First-principles data

compound & space group & system & method & result \\
\hline
hexagonal SnMgS$_{2}$ & P$\bar{6}$m2 & - & PBE0@PBE & computed band gap 1.9 eV \\
trigonal SnGe$_{7}$Si$_{4}$ & P3m1 & (0001) in-plane biaxial strain of +3%, no out-of-plane cell relaxation & BLYP & strain energy 18.23 meV/atom; mean biaxial stress (tension positive) 3.597 GPa \\
rhombohedral Zr$_{2}$CN & R$\bar{3}$m & (0001) biaxial strain, ε = -1% & RPBE & volume 13 Å³ per atom \\
tetragonal Ba$_{2}$FeVO$_{6}$ & P4/mmm & - & DFT (LDA) & total magnetic moment per atom 0.3 μ_B/atom \\
orthorhombic Sc$_{7}$YN$_{8}$ & Cmmm & - & PET-OMAD-S (machine-learned potential) & formation energy -2.0 eV/atom \\
WS$_{2}$ & - & two-dimensional structure & GFN1-xTB (tight binding) & direction-averaged hole mass m$_{h}$ (harmonic mean) 0.667 m_0; average in-plane Young's modulus of the sheet 112.7 N/m \\
rhombohedral Mg$_{2}$ZrGeO$_{6}$ & R3 & - & SevenNet-0 (machine-learned potential) & bulk modulus B 139 GPa \\
Sn3SiC4 & P-43m & +2.4% biaxial strain in the (001) plane & DFT-PBE & frequency of the lowest Γ-point optical mode (negative values denote imaginary frequencies) 136.3 cm^-1; ε$_{∞}$ (isotropic average) 9.886; directionally averaged long-wavelength refractive index 3.144 \\
trigonal S & P3$_{2}$21 & (0001) biaxial strain, ε = +1.5% & r²SCAN+D4 & direction-averaged hole mass m$_{h}$ (harmonic mean) 1.525 m_0; strain energy 0.574 meV/atom; mean biaxial stress (tension positive) 0.328 GPa \\
rhombohedral LaBiGa$_{2}$O$_{6}$ & R3 & - & DFT-PBE & direction-averaged hole mass m$_{h}$ (harmonic mean) 1.808 m_0; Hill shear modulus 63.93 GPa; E$_{VRH}$ 164.3 GPa; single-crystal elastic constant C11 252.5 GPa; single-crystal elastic constant C12 119.6 GPa \\
orthorhombic HfZrTi$_{2}$O$_{8}$ & C222 & (100) biaxial strain, ε = +1% & CHGNet 0.3.0 (machine-learned potential) & strain energy 1.149 meV/atom; mean biaxial stress (tension positive) 1.433 GPa \\
HfTi2NiSi4 & Pm & - & PET-OMat-S (machine-learned potential) & bulk modulus B 145 GPa \\